Computed values

When a surface Si atom (bonded to 4 O, and to Cl of the adsorbate; 1.5 Å below the adsorbate-free surface's top heavy atom) beside intact adsorbed AlMe2Cl on dried amorphous SiO2, with strained, exposed Si and 1.4 free OH per nm² (coverage 0.69 per nm²) is calculated with r2SCAN+rVV10 (remark: one small patch, and a learned potential made the glass; the surface is metastable, as it has a lower form; at best metastable, as a reacted form is lower), the shortest Si–O bond length is 1.65 Å, the d_max(Si–O) is 2.05 Å and the Si–Cl bond length to the adsorbate is 2.19 Å.